Within LAK on r²SCAN geometries, an O atom (bonded to 2 In and 1 Ga; to 3 In and 1 Ga without the defect; 3.51 Å from the defect) at interstitial H (charge -1; as a hydroxyl; nearest metals Zn at 2.3 Å, Zn at 2.4 Å, In at 2.5 Å, In at 2.7 Å and In at 3.3 Å) in amorphous oxide with a metal composition of In:Ga:Zn = 2:1:2 (remark: such values missed their lab check; a learned potential made the glass; metals trap two of the electrons, and in HSE06 such forms are almost never as stable as charge +1; includes a lasting rearrangement of the glass; the sign means little, as η is near 1) is found to have a ¹⁷O quadrupole coupling constant (C_Q) of 3.73 MHz.
aqueous [TeOF(OH)4]⁻ (octahedral, singlet) was studied in B3LYP-D4/C-PCM with 12 explicit outer waters, where its average Te–F bond length equals 1.990 Å, its Te–oxo bond length (avg.) equals 1.885 Å, its average tellurium–hydroxide bond distance equals 1.974 Å, its number of H-bonds donated to outer-shell waters equals 4 and its count of accepted hydrogen bonds from outer-sphere water equals 7.
An ordered substitutional alloy with C occupying 1/32 of the Si sites in Si (Fd-3m) (neutral Si31C cell of symmetry I-43m, in tension along [111], other stresses relaxed) was studied in r2SCAN, where its strain perpendicular to both the pulling direction and [1-10] at 12.8% axial extension equals -1.4 %.
Within scalar-relativistic r²SCAN, a neutral N atom interacting with a neutral Ba atom in vacuum (lowest electronic state found) is found to have a HOMO eigenvalue at an interatomic distance of 1.8 Å of -3.98 eV.
Carbon trapped by the silicon vacancy in orthorhombic Si1 Ti1 (Pnma) (C next to 7 Ti and 2 Si) was studied in r2SCAN (remark: rough, from a coarse k-mesh), where its relaxation volume ΔV_rel equals -10.4 Å³.
An O atom (bonded to 2 In and 2 Zn; 2.75 Å from the defect) at an O vacancy (charge +2; the missing O was bonded to 1 In and 3 Zn; nearest metals Zn at 2.0 Å, Zn at 2.3 Å, In at 2.4 Å, Zn at 2.6 Å and Zn at 3.3 Å) in amorphous oxide with a metal composition of In:Ga:Zn = 1:1:4 was studied in LAK on r²SCAN geometries (remark: such values missed their lab check; a learned potential made the glass; the sign means little, as η is near 1), where its ¹⁷O quadrupole coupling constant (C_Q) equals 2.38 MHz.
Within r²SCAN with a full core hole, an O atom (neighbours Ga at 1.89 Å (which has 5 O), Zn at 1.99 Å (4 O), In at 2.13 Å (6 O), In at 2.48 Å (6 O)) in amorphous In-Ga-Zn oxide (In:Ga:Zn = 1:3:6) (defect-free, quenched sample 4, 1 eV broadening, energy scale calibrated to ZnO's measured peak) (remark: such values missed their lab check; a learned potential made the glass) is found to have an oxygen K-edge photoabsorption onset (defined by σ reaching 0.25 Mb) of 531.74 eV, an O K-edge XAS centroid (528–548 eV) of 538.63 eV, an O K-edge XANES peak energy (peak 1 of 3) of 533.8 eV, an energy of the 2nd of 3 peaks in the O K-edge XANES of 537.6 eV and an E_peak (O K-edge absorption, peak 3 of 3) of 540.8 eV.
An O atom (bonded to 3 Ga at 1.86 to 1.97 Å) in amorphous Ga-Zn-O with Ga:Zn = 5:1 (defect-free, quenched sample 1) was studied in LAK on r²SCAN geometries (remark: such values missed their lab check; a learned potential made the glass), where its ¹⁷O quadrupole coupling constant (C_Q) equals 5.22 MHz.
Within transition-state theory on HSE06-D3(BJ)//r²SCAN+rVV10, the etch step (*Ge)2(*GeF)SiF + HF(g) → (*Ge)(*GeF)SiF2 + *GeH (HF breaking the Si-Ge back bond) on F-terminated Si0.5Ge0.5(100)-(2×1) with one F per dimer atom (at the Si that starts bonded to F at 1.59, Ge at 2.38, Ge at 2.38 and Ge at 2.46 Å, whose 2.38 Å bond breaks, 1.22 nm² cell) (remark: r2SCAN+rVV10 missed its lab check on barriers; one random arrangement of the alloy) is found to have a log10 of the rate of passage through the TS in s⁻¹ per free site from the gas-phase reactant at 1 Torr and 25 °C of -16.5, a log10 of the rate of passage through the TS in s⁻¹ per free site from the gas-phase reactant at 1 Torr and 250 °C of -8.2, a log10 of the rate of passage through the TS in s⁻¹ per free site from the gas-phase reactant at 1 Torr and 600 °C of -3.7, a log10(k/s⁻¹) for barrier crossing from the adsorbed state at 25 °C of -14.0, a log10(k/s⁻¹) for barrier crossing from the adsorbed state at 250 °C of -2.6 and a log10(k/s⁻¹) for barrier crossing from the adsorbed state at 600 °C of 3.5.
Within r²SCAN+rVV10, polar o-ZrO2 with 3.12% of the cations replaced by Mg and 1.56% of the O sites left vacant as compensation (stress-free, one quasi-random Zr31MgO63 cell, uniform polarization reversal with the polar and spacer layers swapping roles) (remark: this method missed its lab check; real films switch at far lower fields) is found to have an intrinsic coercive field from the maximum slope of the switching path, forward of 8.7 MV/cm and a backward intrinsic coercive field (maximum-slope estimate from the switching path) of 6.9 MV/cm.
Within RPBE//rev-vdW-DF2, surface-bound IrH(PF3) on IrSi (011) in the b < a < c axis setting, Si-terminated (remark: the same calculation in rev-vdW-DF2 missed its lab check) is found to have a formation energy w.r.t. Ir(s) + HF(g) + PH3(g) + H2(g) of -2.26 eV.
Within PBEsol ΔSCF on r²SCAN+rVV10 geometries, a C atom (in CH3O3S; bonded to 3 H and S) of reacted MeSO3H (split into CH3O3S (on Si) and H (on O)) on surface of dried amorphous SiO2, with exposed Si atoms under strain and 1.4 free OH per square nanometre (coverage 0.69 per nm²) (remark: its lab check passed, but had no case like this; one small patch, and a learned potential made the glass; the surface is metastable, as it has a lower form; other products may be lower) is found to have a binding energy Eb of the carbon 1s level with respect to the vacuum level of the surface without adsorbates (calibrated to one measured line) of 292.14 eV.